Simulation summary

At the SevenNet-l3i5 (machine-learned potential) level, IrCoCu₂Al₆ (P3m1, #156) shows a shear modulus (Hill average) of 43.03 GPa, a Young's modulus (Hill average) of 115.9 GPa, an elastic constant C11 of 180.4 GPa, an elastic constant C12 of 103.1 GPa, an elastic constant C13 of 84.16 GPa and an elastic constant C33 of 236.3 GPa. At the r2SCAN+rVV10 level, Cl substituting for F in SrMnF6 (R-3m) (1 in 24) shows a calculated widest gap near the Fermi level of 2.469 eV and a calculated gap between filled and empty levels of 2.469 eV.